DFT results

LDA predicts that AgInAl5 [#123] has a density of states N(E) averaged over approximately EF ± 0.2 eV of 0.365 states/eV per atom. SCAN predicts that ordered Hf0.5Ti2.5Ga2 [#83] (using the HfTi5Si4 cell parameters) has a density of states N(E) averaged over approximately EF ± 0.2 eV of 1.171 states/eV per atom.